formula & symmetry & system & method & Cl LVM energy (lowest of 3 modes, fixed host) [meV] & Cl LVM energy (middle of 3 modes, fixed host) [meV] & highest Cl vibrational frequency ħω in the rigid-lattice approximation [meV] \\
\hline
Ti$_5$Si$_3$ & P6$_3$/mcm & bound Cl–vacancy pair, with the vacancy on the Si site,, Cl next to 9 Ti and 2 Si & DFT-r2SCAN & 18 & 26 & 30 \\